{"compound": "Pd2ZnSb", "space_group": "Fm-3m", "method": "isotropic Eliashberg theory in PBEsol", "isotropic Eliashberg Tc [K]": 2.1}
{"compound": "α-RbN3", "space_group": "I4/mcm", "method": "r2SCAN+rVV10", "mass per unit volume [g/cm³]": 2.95, "decomposition energy ΔEd (compound minus competing phases) [meV atom⁻¹]": -43, "crystal binding energy relative to isolated atoms [eV atom⁻¹]": 4.04, "expt.": "density 2.79 g/cm³ (tetragonal, 298 K)"}
{"compound": "BiThTe", "space_group": "P4/nmm", "method": "DFT-r2SCAN", "solar-weighted absorptance of a planar surface [%]": 52, "−Re(ε)/Im(ε) at a wavelength of 633 nm": 0.00, "R(633 nm) [%]": 35, "visible light transmission (VLT) at 10 nm film thickness [%]": 37}
{"compound": "orthorhombic Ca3AsN", "system": "carriers: both", "method": "DFT-HSE06", "smallest HSE06-calculated vertical energy difference between the electron band and the next band near the CB edge [eV]": 0.01, "minimum vertical separation between the two lowest conduction bands near the CBM (HSE06, up to 5 eV) [eV]": 0.01, "smallest principal hole effective mass (HSE06) [mₑ]": 0.37, "largest principal hole effective mass (HSE06) [mₑ]": 0.58, "m*_DOS,h (HSE06) [mₑ]": 0.46, "assured DOS mass md* for holes from HSE06 [mₑ]": 0.46}
{"compound": "SrMgH2F2", "space_group": "Cmc21", "method": "DFT-HSE06", "computed Eg (direct) [eV]": 4.82}
{"compound": "Li4CeGe2", "space_group": "R-3m", "method": "DFT-HSE06", "computed band-gap energy [eV]": 0.26}
{"compound": "bismuth phosphide", "space_group": "Cmc21", "method": "DFT (LDA)", "magnetic moment [μB per atom]": 0.00}
{"compound": "Tl2PbHfSe4", "space_group": "C2/c", "method": "r2SCAN+rVV10", "mh* along the heaviest direction [mₑ]": 0.51, "vertical energy spacing from the valence band edge to the next band below [eV]": 1.04, "minimum energy separation to the next conduction band for states near the CBM [eV]": 0.69, "minimum splitting between the top two valence bands near the VBM [eV]": 0.81, "magnitude of the exchange splitting of the conduction band edge [eV]": 0.00, "splitting between the spin-up and spin-down valence band maxima [eV]": 0.00}
{"compound": "K2B12H3I9", "space_group": "R3", "method": "DFT-r2SCAN", "magnetic moment [μB per atom]": 0.00}
{"compound": "LaPSeS3", "space_group": "P21/c", "method": "r2SCAN+rVV10", "magnetic moment [μB per atom]": 0.00}
{"compound": "delafossite copper indium oxide", "method": "DFT-r2SCAN", "E_f [eV atom⁻¹]": -1.32}
{"compound": "GeNCl", "space_group": "Pca21", "method": "r2SCAN, averaged at 300 K", "mean hole effective mass mh* [mₑ]": 3.73}
{"compound": "IrSb2", "space_group": "P21/c", "system": "temperature: 300", "method": "DFT-r2SCAN", "four-phonon scattering fraction for heat-carrying modes at 300 K from the Boltzmann transport equation with r2SCAN [%]": 3, "κ-weighted median phonon MFP (r2SCAN, BTE, 300 K) [nm]": 92.3}
{"compound": "Cs2PbSe2", "space_group": "Pm", "method": "r2SCAN with spin-orbit coupling", "r2SCAN Rashba coefficient αR at the valence band maximum [eV Å]": 0.25, "ΔE_valley (VBM, r2SCAN) [meV]": 0.000}
{"compound": "Hf3CuAu2Al3", "space_group": "P-62m", "method": "DFT-r2SCAN", "magnetic moment [μB per atom]": 0.00}
{"compound": "BaTlIn2Pb", "space_group": "I-4m2", "method": "DFT-r2SCAN", "magnetic moment [μB per atom]": 0.00}
{"compound": "KH4ClF4", "space_group": "I41/a", "method": "r2SCAN+rVV10", "computed band-gap energy [eV]": 6.69}
{"compound": "LiSrBi2Br", "space_group": "P4/nmm", "system": "wavelength: 633, thickness: 10", "method": "DFT-PBEsol", "minimum plasma energy over polarizations [eV]": 0.52, "R(633 nm) [%]": 65, "−Re(ε)/Im(ε) at a wavelength of 633 nm": 1.25, "lightness in CIE L*a*b* colour space": 82, "a*": -2, "b* value": 16}
{"compound": "LiCu3Zn2", "space_group": "P-3m1", "method": "DFT-PBEsol", "resistivity ρ at 300 K [μΩ·cm]": 5.6}
{"compound": "Ac2CoAlO6", "space_group": "Fm-3m", "system": "temperature: 300", "method": "r2SCAN+U", "maximum directional κL at 300 K from the r2SCAN+U phonon Boltzmann transport equation [W/(m K)]": 10.45, "lattice thermal conductivity along the least conductive direction at 300 K (BTE, r2SCAN+U) [W/(m K)]": 10.45, "ratio of maximum to minimum directional lattice thermal conductivity at 300 K from the Boltzmann transport equation with r2SCAN+U": 1.00, "κl,avg (300 K, isotopically pure, BTE, r²SCAN+U) [W/(m K)]": 10.46, "average frequency-normalised phonon broadening at 300 K at the r2SCAN+U level [%]": 1.8, "wave-like tunneling fraction of the lattice thermal conductivity at 300 K from the Boltzmann transport equation with r2SCAN+U [%]": 4}
{"compound": "Y2Al", "space_group": "Pnma", "system": "wavelength: 633, thickness: 10", "method": "DFT-PBEsol", "average 700–1350 nm optical absorption per particle volume for a small spherical nanoparticle in water [μm² per μm³]": 5.3, "imaginary part of the interband dielectric function averaged over 800–2500 nm": 37.6}
{"compound": "germanium dioxide", "space_group": "I-4m2", "method": "DFT-HSE06", "computed Eg (direct) [eV]": 5.75, "expt.": "GeO2 (rutile, P42/mnm): optical gap 5.35 eV (direct-allowed transition)"}
{"compound": "LaTh4Ni2", "space_group": "Cmmm", "system": "no spin", "method": "DFT-r2SCAN", "E_f [eV atom⁻¹]": -0.17}
{"compound": "GeH", "space_group": "P-3m1", "method": "r2SCAN+rVV10", "mass per unit volume [g/cm³]": 3.57, "crystal binding energy relative to isolated atoms [eV atom⁻¹]": 3.09}
{"compound": "KScSe2", "space_group": "R-3m", "method": "HSE06, on the structure from r2SCAN", "HSE06 electronic dielectric constant": 5.42}
{"compound": "KNaTiO3", "space_group": "C2/c", "system": "gap: G0W0", "method": "the Bethe-Salpeter equation (on r2SCAN's bands)", "BSE-calculated electron–hole binding energy of the lowest-lying spin-singlet exciton [eV]": 1.875, "energy offset ΔE of the lowest optically bright exciton from the lowest singlet state [meV]": 151, "energy spacing from the lowest singlet exciton (S1) to the first nondark one [meV]": 0.000, "total oscillator strength of the lowest bright exciton [per nm³]": 0.55, "oscillator strength f of the lowest-energy bright exciton, maximized over light polarization [per nm³]": 1.6, "exciton singlet–triplet splitting [meV]": 100.5}
{"compound": "Co2Pd2Be3Al", "space_group": "P4/mmm", "method": "DFT-r2SCAN", "E_f [eV atom⁻¹]": -0.49}
{"compound": "Li2ThAs2", "space_group": "P-3m1", "method": "a calculation of effective masses (r2SCAN on HSE06's structure, without spin-orbit coupling)", "mean hole effective mass mh* [mₑ]": 0.73, "m*_DOS,e [mₑ]": 1.99, "smallest principal value of the conduction-band effective mass tensor [mₑ]": 0.60, "effective electron mass mn* in the direction of largest mass [mₑ]": 0.95, "interband spacing to the next-higher band at the electron band edge [eV]": 1.06, "valence-band DOS effective mass [mₑ]": 1.88}
{"compound": "rock-salt lithium hydride", "method": "DD-RSH-CAM", "computed DD-RSH-CAM direct–fundamental gap difference Eg,dir − Eg [eV]": 0.00}
{"compound": "Cs2RbAu3P2", "space_group": "R-3m", "method": "r2SCAN, of the electrons alone, at long wavelengths", "n_max − n_min": 0.437, "refr. index": 2.537}
{"compound": "CuGeP2", "space_group": "P-4m2", "method": "r2SCAN+rVV10", "E_f [eV atom⁻¹]": -0.10}
{"compound": "BaZrN2", "space_group": "P4/nmm", "method": "DFT-r2SCAN", "mass per unit volume [g/cm³]": 5.83, "decomposition energy ΔEd (compound minus competing phases) [meV atom⁻¹]": -136, "crystal binding energy relative to isolated atoms [eV atom⁻¹]": 5.86}